{"compound": "ZrRuC", "space_group": "P6̄2m", "system": "-1.2% isotropic strain within the (112̄0) plane", "method": "GGA-PBE", "volume per atom [Å³ per atom]": 12.6}
{"compound": "NaLiS2", "space_group": "P3m1", "system": "+1.5% biaxial strain in the (0001) plane", "method": "GGA-PBEsol", "remark": "doubtful: the differences between the cells may be largely numerical noise or rounding", "harmonic mean of the directional hole effective masses [m_e]": 1.337}
{"compound": "L12 AuAg3", "space_group": "Pm-3m", "method": "PW91", "density of states within about 0.2 eV of the Fermi energy [states/eV per atom]": 0.273, "G_VRH [GPa]": 27.51, "Hill-averaged Young's modulus [GPa]": 75.47, "c11 [GPa]": 116.0, "c12 [GPa]": 89.36, "c44 [GPa]": 44.51}
{"compound": "CuZnInSb₂", "space_group": "Pmmm", "method": "GGA-PBE", "longest In bond length in the first coordination shell [Å]": 3.138}
{"compound": "Re₃N₂S₃", "space_group": "P6̄2m", "method": "PET-OMAD-S (machine-learned potential)", "remark": "without LO-TO splitting", "highest optical phonon frequency at Γ [1/cm]": 513}
{"compound": "AgCu2Sn", "space_group": "Pm", "method": "PET-OMAD-S (machine-learned potential)", "bulk modulus B0 [GPa]": 105}
{"compound": "Mg₂Co₂Nb₂O₉", "space_group": "P3̄c1", "method": "PBE+U", "volume per atom [Å³ per atom]": 11.2}
{"compound": "ordered Mg₀.₂₅Zn₀.₇₅O", "space_group": "Pm", "system": "ordered, space group Pm, 42% unlike pairs", "method": "LDA", "unit-cell edge length a [Å]": 5.542, "lattice parameter b [Å]": 3.218, "unit-cell edge length c [Å]": 10.27, "mass per unit volume [g/cm³]": 5.157, "mean nearest-neighbour distance [Å]": 1.948}
{"compound": "IrCoAl2", "space_group": "P4/mmm", "system": "+2.4% uniaxial strain along [100]", "method": "GGA-PBEsol", "density of states within about 0.2 eV of the Fermi energy [states/eV per atom]": 0.325, "avg. Fermi velocity vF [10⁵ m/s]": 3.883, "near-EF spin polarization [%]": 10.49, "largest local spin magnetic moment μ_spin [μ_B]": 0.227, "strain energy [meV/atom]": 5.867, "applied uniaxial stress (σ > 0 for tension) [GPa]": 5.988}
{"compound": "ordered InP₀.₇₅As₀.₂₅", "space_group": "Amm2", "method": "GGA-PBE", "computed direct gap Eg,dir [eV]": 0.360}
{"compound": "InSb₃Se₆", "system": "atomically thin sheet", "method": "PBEsol+D3", "remark": "doubtful: it includes the strain energy of another functional's geometry", "heat of formation [eV atom⁻¹]": -0.29}
{"compound": "ordered Mg₀.₇₅Zn₀.₂₅Se", "space_group": "P4̄3m", "system": "in the unit cell of ZnCd₃Se₄", "method": "GGA-PBEsol", "c44 [GPa]": 24.90, "Poisson's ratio (Voigt–Reuss–Hill average)": 0.306, "longitudinal wave speed cL in a polycrystal [km/s]": 4.273, "transverse acoustic velocity vT in polycrystalline form [km/s]": 2.260, "Debye temperature from elastic constants [K]": 252.1}
{"compound": "RbSr₃AsSe₂", "space_group": "P4/mmm", "system": "-1% isotropic strain within the (001) plane", "method": "GGA-PBEsol", "volume per atom [Å³ per atom]": 35.1}
{"compound": "ordered W₀.₅Mo₀.₅Sb", "space_group": "P6̄m2", "method": "MACE-MPA-0 (machine-learned potential)", "heat of formation [eV atom⁻¹]": 0.48}
{"compound": "InGa3S4", "space_group": "P3m1", "system": "-1.5% uniaxial strain along [1-100]", "method": "MACE-MPA-0+D3(BJ) (machine-learned potential)", "volume per atom [Å³ per atom]": 22.8}
{"compound": "ordered Hf₀.₇₅Zr₀.₂₅Se₂", "space_group": "Amm2", "method": "r²SCAN", "electron band mass [m_e]": 0.47}
{"compound": "ordered Ge₀.₂₅Si₀.₇₅O₂", "space_group": "C2/m", "system": "+2.25% equibiaxial strain in (010), other strain components zero", "method": "r2SCAN+D3(BJ)", "computed E_gap [eV]": 3.91}
{"compound": "Mn₂AlBi₃", "space_group": "P6̄m2", "system": "at a pressure of 9 GPa", "method": "LDA", "magnetic moment [μB per atom]": 0.84}
{"compound": "ordered SrHf₀.₅Ti₀.₅O₃", "space_group": "Amm2", "method": "PBE+rVV10L", "harmonic mean of the directional hole effective masses [m_e]": 1.374}
{"compound": "FeHf₂NbO₈", "space_group": "Cmm2", "method": "WC", "remark": "doubtful: it includes the strain energy of another functional's geometry", "heat of formation [eV atom⁻¹]": -2.77}
{"compound": "ordered Sc₀.₂₅In₀.₇₅N", "space_group": "Pm3̄m", "system": "+1.2% strain applied along the [111] axis", "method": "PET-MAD-S 1.6 (machine-learned potential)", "strain energy [meV/atom]": 1.745, "applied uniaxial stress (σ > 0 for tension) [GPa]": 3.844}
{"compound": "BaSrHf2O6", "space_group": "P4/mmm", "system": "at 3 GPa", "method": "GGA-PBE", "computed E_gap [eV]": 3.70}
{"compound": "PtBiSb", "space_group": "R3", "system": "-0.5% biaxial strain in the (0001) plane", "method": "r²SCAN", "unit-cell edge length a [Å]": 9.335, "unit-cell edge length c [Å]": 11.58, "mass per unit volume [g/cm³]": 11.99, "mean nearest-neighbour distance [Å]": 2.718, "distance from antimony to the closest atom in its first coordination shell [Å]": 2.667, "longest Sb bond length in the first coordination shell [Å]": 2.920}
{"compound": "Mn₆NiAlC₂", "space_group": "P4/mmm", "method": "GGA-PBEsol", "density of states within about 0.2 eV of the Fermi energy [states/eV per atom]": 0.922, "near-EF spin polarization [%]": -1.75, "G_VRH [GPa]": 115.5, "Hill-averaged Young's modulus [GPa]": 290.2, "c11 [GPa]": 451.1, "c12 [GPa]": 82.44}
{"compound": "Ba4AlGa3Si4H4", "space_group": "P3m1", "method": "HSE", "computed E_gap [eV]": 0.92}
{"compound": "Cu2OSe", "space_group": "C2", "method": "PET-OMat-S (machine-learned potential)", "G_VRH [GPa]": 14.21, "Hill-averaged Young's modulus [GPa]": 40.48, "Poisson's ratio (Voigt–Reuss–Hill average)": 0.424, "longitudinal wave speed cL in a polycrystal [km/s]": 4.232, "transverse acoustic velocity vT in polycrystalline form [km/s]": 1.538, "Debye temperature from elastic constants [K]": 209.3}
{"compound": "B2 BeCo", "method": "GGA-PBEsol", "density of states within about 0.2 eV of the Fermi energy [states/eV per atom]": 0.940, "avg. Fermi velocity vF [10⁵ m/s]": 3.539, "largest local spin magnetic moment μ_spin [μ_B]": 0.320}
{"compound": "h-ScN", "space_group": "P63/mmc", "method": "GGA-PBE", "softest optical mode frequency at q = 0 (negative if unstable) [1/cm]": 226.4}
{"compound": "Sn₂GeSi₄", "space_group": "R3m", "system": "+1% equibiaxial strain in (0001), other strain components zero", "method": "SevenNet-0 (machine-learned potential)", "strain energy [meV/atom]": 1.920, "average in-plane stress (tensile positive) [GPa]": 1.230}
{"compound": "YScAlN₃", "space_group": "Pm", "method": "MACE-MPA-0 (machine-learned potential)", "volume per atom [Å³ per atom]": 11.8}
{"compound": "HfMoN₂", "space_group": "P3̄m1", "method": "MACE-MPA-0 (machine-learned potential)", "c44 [GPa]": 126.9, "Poisson's ratio (Voigt–Reuss–Hill average)": 0.306, "longitudinal wave speed cL in a polycrystal [km/s]": 6.100, "transverse acoustic velocity vT in polycrystalline form [km/s]": 3.226, "Debye temperature from elastic constants [K]": 478.9}
{"compound": "cubic strontium tin oxide", "space_group": "Pm3̄m", "method": "PET-MAD-S 1.6 (machine-learned potential)", "longitudinal wave speed cL in a polycrystal [km/s]": 6.857, "transverse acoustic velocity vT in polycrystalline form [km/s]": 4.022, "Debye temperature from elastic constants [K]": 558.9}